orthorhombic Sn4Pt2CaSr (Amm2, #38) by r2SCAN meta-GGA -> ε″ (interband, 0.5 eV) 28, ε″ (interband, 0.75 eV) 31, ε″ (interband, 1 eV) 19, ε″ (interband, 1.25 eV) 15, ε″ (interband, 1.5 eV) 15, ε″ (interband, 2 eV) 16
tetragonal Ru4SrB4 (P4_2/n, #86) by r2SCAN meta-GGA -> heat of formation -0.37 eV per atom